DFT results

rhombohedral Ge2InSbSe5 (space group R3m); r2SCAN+rVV10 (remark: doubtful: the gap is so narrow that the bands may be crossed or inverted); calculated Eg (direct): 0.390 eV
rhombohedral MgCaTe2 (space group R-3m); DFT-HSE06; calculated E_gap: 2.35 eV
tetragonal NiPdSi (space group P4/nmm), in the unit cell of PdNiGe; DFT-PBEsol; (ρλ)_c: 32.14 10⁻¹⁶ Ω m²
cubic SnSr6GeNF (space group F-43m); DFT-r2SCAN; calculated E_gap: 0.22 eV
BeMg2O3 (space group Imm2); r2SCAN+rVV10; formation energy from the elements: -2.82 eV per atom
orthorhombic In3Ir3Zr2HfMg3 (space group Imm2); DFT-PBEsol (remark: doubtful); static εr: 36.3
tetragonal InAgTe2 (space group P-4m2); DFT-r2SCAN; isotropic shear modulus μ (Hill approximation): 14.17 GPa; polycrystalline Young's modulus (Hill): 38.23 GPa; C11: 66.30 GPa; C12: 24.46 GPa; C13: 36.16 GPa
rhombohedral SnBi2ZnO6 (space group R3); SevenNet-0 (machine-learned potential); atomic volume: 14.0 A^3/atom